Simulation summary

amorphous Al2O3 with 7.2 OH per nm², reaction C4H11OSi* + H* → C4H12OSi at a full inhibitor layer of butylsilane (bound by SiH3(nBu) + H* → SiC4H11* + H2; 2.7 per nm²), 1.11 nm² cell by r²SCAN+rVV10 (remark: one patch of a glass that a learned potential made; the reference surface relaxed to a lower form; the slab has a lower form) => atoms-in-molecules (AIM) charge of the reacting Al atom at the transition state 2.59 e, atoms-in-molecules (AIM) charge of the reacting H atom at the transition state 0.64 e
unpassivated AlN(10-10) surface, etch step *NH + HBr(g) → Br (on 1 Al) + *NH-H (HBr splitting its H-Br bond; once the site has reacted with 1 HBr), 0.93 nm² cell by r²SCAN+rVV10 (remark: charges from the smooth valence density) => Bader effective charge of the reacting Al atom at the reaction's saddle point 2.38 e, Bader effective charge of the reacting N atom at the reaction's saddle point -2.00 e, Bader effective charge of the reacting Br atom at the reaction's saddle point -0.40 e, Bader effective charge of the reacting H atom at the reaction's saddle point 0.28 e
α-AlF3(01-12) with one extra AlF3 formula unit, ligand transfer F* + SiCl3(CH3) → Cl* + SiFCl2(CH3), which hands Cl to the added Al atom (originally bonded to 5 F), 1.92 nm² cell by r²SCAN+rVV10 => atomic charge of the reacting Al atom at the transition state from Bader analysis 2.63 e, atomic charge of the reacting F atom at the transition state from Bader analysis -0.90 e, atomic charge of the reacting Si atom at the transition state from Bader analysis 2.99 e, atomic charge of the reacting Cl atom at the transition state from Bader analysis -0.76 e
W (110), bare, reaction AlCl3 → AlCl2* + Cl* at a full inhibitor layer of aniline (bound by aniline → C6H6N* + ½ H2; 2.0 per nm²), 1.48 nm² cell by r²SCAN+rVV10 => atoms-in-molecules (AIM) charge of the reacting Al atom at the transition state 1.88 e, atoms-in-molecules (AIM) charge of the reacting Cl atom at the transition state -0.70 e